{"compound": "reduced-density amorphous InGaZnO4 (ρ = 4.75 g cm⁻³)", "system": "O atom (bonded to 3 In; 2.03 Å from the defect) at interstitial H (charge +1; as a hydroxyl; nearest metals Ga at 2.5 Å, In at 2.8 Å, In at 2.9 Å, In at 3.0 Å and In at 3.0 Å)", "method": "LAK on r²SCAN geometries", "remark": "such values missed their lab check; a learned potential made the glass; includes a lasting rearrangement of the glass", "quadrupole coupling C_Q of ¹⁷O [MHz]": 3.37}
{"compound": "amorphous mixed oxide of indium, gallium and zinc in the atomic proportions 5:1:3", "system": "O atom (bonded to 4 In at 2.15 to 2.22 Å) (the 2nd highest in coupling of 3 such), defect-free, quenched sample 1", "method": "HSE06 on r²SCAN geometries", "remark": "such values missed their lab check; a learned potential made the glass", "quadrupole coupling C_Q of ¹⁷O [MHz]": -2.11}
{"compound": "Ga2O3 with an amorphous structure", "system": "O atom (bonded to 3 Ga at 1.90 to 2.13 Å), defect-free, quenched sample 4", "method": "LAK on r²SCAN geometries", "remark": "such values missed their lab check; a learned potential made the glass", "quadrupole coupling C_Q of ¹⁷O [MHz]": 4.95}
{"compound": "amorphous In-Ga-Zn oxide (In:Ga:Zn = 3:1:1)", "system": "O atom (bonded to 2 In, 1 Ga and 1 Zn; 2.89 Å from the defect) at interstitial H (charge -1; as H on metal; nearest metals In at 1.9 Å, In at 1.9 Å, Ga at 2.7 Å, Zn at 3.0 Å and Zn at 3.0 Å)", "method": "HSE06 on r²SCAN geometries", "remark": "such values missed their lab check; a learned potential made the glass; usually not the lowest form at this charge; includes a lasting rearrangement of the glass", "quadrupole coupling C_Q of ¹⁷O [MHz]": 2.70}
{"compound": "amorphous In-Ga-Zn oxide (In:Ga:Zn = 10:1:1)", "system": "O atom (bonded to 3 In; 3.94 Å from the defect) at interstitial H (charge +1; as a hydroxyl; nearest metals Zn at 2.2 Å, In at 2.5 Å, In at 2.6 Å, In at 2.7 Å and In at 2.9 Å)", "method": "DFT-r2SCAN", "remark": "such values missed their lab check; a learned potential made the glass", "quadrupole coupling C_Q of ¹⁷O [MHz]": -2.95, "field-gradient asymmetry η": 0.46}
{"compound": "amorphous mixed oxide of indium, gallium and zinc in the atomic proportions 2:2:1", "system": "O atom (bonded to 2 In, 1 Ga and 1 Zn at 1.92 to 2.26 Å), defect-free, quenched sample 7", "method": "LAK on r²SCAN geometries", "remark": "such values missed their lab check; a learned potential made the glass", "quadrupole coupling C_Q of ¹⁷O [MHz]": 1.67}